At the MACE-MPA-0 (machine-learned potential) level, TaW4TiN6 (space group P-6m2) shows a bulk modulus of 391 GPa.
According to PET-OMat-S (machine-learned potential), Cd4TaNbO9 (space group P3c1) has an elastic tensor component C44 of 25.73 GPa, a ν_VRH of 0.373, a longitudinal sound velocity vl (polycrystalline) of 5.013 km s⁻¹, a speed of sound (shear waves, polycrystal) of 2.259 km s⁻¹ and a Debye temperature from elastic constants of 317.8 K.
At the SOGGA level, C10H22MnN4O16P4 (space group P-1) (at 5 GPa) shows a magnetic moment of 0.1 μB/atom.
According to HSE06, Ru3OsTe4Se4 (space group C2/m) (under uniaxial strain of -0.75% in the [100] direction) has a calculated direct band gap of 0.958 eV.
At the HSE06 level, Fr8ZrTiTe8 (space group Amm2) shows a calculated direct band gap of 2.607 eV.
According to r2SCAN, Ag2B2SSe3 (space group P1) (P1-type order, 50% pairs of dissimilar atoms) (remark: doubtful) has a hole effective mass (harmonic mean over directions) of 0.433 m_0.
According to r2SCAN, Ru8Ga (space group I4/mmm) (same cell size and shape as Co8Ga) has a density of states within about 0.2 eV of the Fermi energy of 0.634 states/eV per atom.
According to PBEsol, In3AlP3As (space group Cm) (+2.4% biaxial strain in the (010) plane, other dimensions held) has a conduction-band effective mass of 0.05 m_0.
At the SG4 level, SbSeCl (space group C2) (remark: doubtful: it includes the strain energy of another functional's geometry) shows a formation energy of -0.4 eV per atom.
According to HSE06, Hf3Co2Ni2Si5 (space group Pmm2) (remark: doubtful: it includes the strain energy of another functional's geometry) has a formation energy of -0.5 eV per atom.
According to HSE12s+SOC, 211 MAX phase Ta2AlC has a calculated bandgap of 0.0 eV. Experimentally, it has a band gap of 0 eV (211 MAX phase, a metal, no gap).
At the CHGNet 0.3.0 (machine-learned potential) level, Ca8Pd6CuAg (space group Fmm2) shows an atomic volume of 24 Å³/atom.